First-principles data

Mg2OS (space group Pmmn, No. 59), P-for-S substitution (PS), site fraction 1/8 by DD-RSH-CAM => calculated widest gap near the Fermi level 2.304 eV, calculated gap between filled and empty levels 2.236 eV, net spin moment of the cell 1 μB, largest spin moment on one atom 0.307 μB
rhombohedral LaGaO3 (space group R-3c), Ta substituting for La, 1 in 8 by r²SCAN+rVV10 (remark: doubtful: the run may have ended in a false, metastable or unconverged electronic or spin state) => calculated gap between filled and empty levels 0.000 eV
InGa2Te3 (space group C2/m, No. 12) by HSE06+D3 => lattice constant a 18.05 Å, lattice constant b 4.158 Å, lattice constant c 10.85 Å, density 5.409 g/cm³, mean distance to the nearest neighbour 2.618 Å, β of the conventional cell 106.1 °
AgHg2AlSe4 (space group I-42m), (100) surface, 12.0 Å film by rMS-RPBEl (remark: doubtful: it includes the strain energy of another functional's geometry) => surface energy 0.09 J/m²